First-principles data

r2SCAN with spin–orbit coupling predicts that n-type carriers in Sr₂BiAlS₅ (space group Cmc2₁, #36) has a 300 K Seebeck coefficient when doped to 1e+18 carriers per cubic centimeter of -560 μV K⁻¹, a 300 K Seebeck coefficient when doped to 1e+19 carriers per cubic centimeter of -362 μV K⁻¹, a 300 K Seebeck coefficient when doped to 1e+20 carriers per cubic centimeter of -176 μV K⁻¹ and a 300 K Seebeck coefficient when doped to 1e+21 carriers per cubic centimeter of -36 μV K⁻¹.